Crystal & Case & Functional & Remark & Result \\
\hline
amorphous oxide of Ga and Zn in the atomic ratio 5:1 & O atom (bonded to 2 Ga and 1 Zn; 3.68 Å from the defect) at interstitial H (charge -1; as a hydroxyl; nearest metals Zn at 2.5 Å, Ga at 2.5 Å, Ga at 2.5 Å, Ga at 2.6 Å and Ga at 2.8 Å) & LAK on r2SCAN geometries & such values missed their lab check; a learned potential made the glass; metals trap two of the electrons; includes a lasting rearrangement of the glass & quadrupole coupling C_Q of ¹⁷O 6.01 MHz \\
free-standing (101) slab of tetragonal (P42/nmc) HfO₂ with 6 cation layers & indexed on a 3.6 × 3.6 × 5.2 Å cell, with 2 H2O taken up on each face, doped with 1 Al for Hf and 1 interstitial H per 45 Å² cell, dopants in the outermost cation layer at the face with the lower vacuum level before doping & r2SCAN+rVV10 & not checked against measurements; the doped film is only metastable & mean effective coordination number of Al 4.9; mean bond length of Al 1.861 Å; mean Bader charge of Al 2.51 e; shortest distance from Al to H 2.41 Å; mean change in the bond vectors far from the dopants 0.15 Å \\
clean cobalt (0001) surface & ordered monolayer of the phosphonic acid C6H6F9O3P (R-PO(OH)2 → RPO3H* + ½ H2, R = 1H,1H,2H,2H-perfluorohexyl), coverage 3.81 molecules nm⁻², 2 per surface cell & r2SCAN+rVV10 on rev-vdW-DF2 geometries & not checked against measurements & reaction energy per molecule (from the uncoated surface and the gas, negative if favourable) -2.42 eV; work function of the uncoated surface 5.12 eV \\
Ru(0001), with a full layer of H in fcc hollows & Hf atom (in a molecule with no bond to the surface; bonded to 3 N and 5 C) of intact adsorbed HfCp(NMe2)3, coverage 0.99 per nm² & r2SCAN on r2SCAN+rVV10 geometries & at best metastable, as a reacted form is lower; a charge-transfer final state, so the main line may lie higher & Bader charge of Hf (with the core hole, counting its charge) 2.21 e; adsorbate's gain of Bader electrons with the core hole (which overstates the charge transfer) 0.44 \\